Formula, Space group, Functional, Result
Li₄RaN₂, I4₁/amd, r2SCAN, in-plane (ab) hole effective mass 4.0 m_0; c-axis hole effective mass 1.4 m_0
La₂NiGeO₆, P2₁/c, r²SCAN+U, mh* (2° from c*) 0.92 m_0; hole effective mass perpendicular to that direction 1.8 m_0
C₁₆H₂₀N₂O, C2, r²SCAN+rVV10, b-axis hole effective mass 16 m_0
RaHgBr4, I41/amd, r²SCAN+rVV10, in-plane (ab) hole effective mass 3.6 m_0; c-axis hole effective mass 3.8 m_0
SrMnSi2O6, C2/c, r²SCAN+U, hole effective mass along the a axis 4.7 m_0; b-axis hole effective mass 5.9 m_0
AgCd2AlTe4, I-42m, r²SCAN+rVV10, in-plane (ab) hole effective mass 0.76 m_0; c-axis hole effective mass 0.60 m_0
TlCdF3, R3c, r2SCAN, in-plane (ab) hole effective mass 3.2 m_0; c-axis hole effective mass 2.3 m_0
Cs₂CeAg₂Se₄, C2/m, r²SCAN+rVV10, b-axis hole effective mass 0.50 m_0; hole effective mass along the a axis 5.4 m_0
C₂₂H₁₈Cl₂N₂Pd, P1̄, r²SCAN+rVV10, mh* at 15° from [11̄1] 10 m_0; hole effective mass mh* at 12° from [010] 27 m_0; mh* at 27° from [101̄] 39 m_0
InIrF₆, C2/m, r²SCAN+rVV10, hole effective mass at 17° from the a axis 5.8 m_0; mh* (17° from c*) 18 m_0; b-axis hole effective mass 24 m_0
NaTl₂PuF₆, C2/m, r2SCAN, mh* (22° from c*) 18 m_0; hole effective mass along [101̄] 24 m_0; b-axis hole effective mass 29 m_0
CeBrCl₂, P2₁/m, r²SCAN+U, b-axis hole effective mass 13 m_0
KAuBr₂, R3̄m, r²SCAN+rVV10, in-plane (ab) hole effective mass 6.4 m_0; c-axis hole effective mass 1.2 m_0
Rb₂KUBr₈, P2/m, r²SCAN+U, mh* (2° from c) 1.8 m_0; hole effective mass at 2 degrees from the direction perpendicular to the bc plane 28 m_0
Mg14CrVO16, Pmmm, r²SCAN+U, c-axis hole effective mass 0.95 m_0; hole effective mass along the a axis 2.6 m_0
AcTeF, P6̄m2, r²SCAN+rVV10, in-plane (ab) hole effective mass 0.96 m_0; c-axis hole effective mass 1.2 m_0
Na2(SH)(SeH), Pmc21, r2SCAN, c-axis hole effective mass 0.60 m_0; b-axis hole effective mass 4.9 m_0
Hg₃H₂As₂O₈, C2/c, r²SCAN+rVV10, mh* at 18° from [101] 0.64 m_0; b-axis hole effective mass 3.3 m_0; mh* at 4° from [101̄] 5.4 m_0
C14H4N4F6, P-1, r²SCAN+rVV10, b-axis hole effective mass 0.86 m_0; mh* at 10° from [101̄] 15 m_0
C₁₄H₁₂O₆S₃, C2/c, r²SCAN+rVV10, c-axis hole effective mass 0.84 m_0
rhombohedral antimony selenide, -, r²SCAN+rVV10, in-plane (ab) hole effective mass 0.25 m_0; c-axis hole effective mass 0.19 m_0
Na4P2Se6, C2/m, r²SCAN+rVV10, b-axis hole effective mass 0.60 m_0; mh* at 3° from [101] 2.4 m_0; mh* at 3° from [101̄] 5.5 m_0
LiAgSiF₆, P3̄1c, r2SCAN, in-plane (ab) hole effective mass 7.7 m_0; c-axis hole effective mass 3.8 m_0
Hf2(AsO4)2(SO4), Cc, r2SCAN, c-axis hole effective mass 3.2 m_0; b-axis hole effective mass 15 m_0
Cs2LiMnCl6, C2/m, r²SCAN+U+rVV10, hole effective mass along the a axis 1.4 m_0; b-axis hole effective mass 8.4 m_0; c-axis hole effective mass 40 m_0
NaBrF₆, C2/m, r²SCAN+rVV10, mh* (18° from c*) 3.4 m_0; b-axis hole effective mass 5.9 m_0; hole effective mass at 18° from the a axis 31 m_0
SrGaSbO5, C2/c, r2SCAN, mh* (7° from c) 2.0 m_0; hole effective mass at 7 degrees from the direction perpendicular to the bc plane 4.8 m_0; b-axis hole effective mass 6.0 m_0
RuHBr4, C2/c, r²SCAN+rVV10, hole effective mass perpendicular to the ab plane 2.6 m_0; hole effective mass along the a axis 12 m_0
KLiThTe₃, Cmcm, r²SCAN+rVV10, b-axis hole effective mass 0.68 m_0; hole effective mass along the a axis 2.0 m_0; c-axis hole effective mass 3.2 m_0
NaTlCeCl6, P-31c, r²SCAN+rVV10, in-plane (ab) hole effective mass 1.3 m_0; c-axis hole effective mass 0.89 m_0
Tl₂Pb(SeO₄)₂, R3̄m, r²SCAN+rVV10, in-plane (ab) hole effective mass 2.5 m_0; c-axis hole effective mass 3.8 m_0
Na3LiF4, Cmmm, r2SCAN, c-axis hole effective mass 6.5 m_0; b-axis hole effective mass 6.7 m_0; hole effective mass along the a axis 6.8 m_0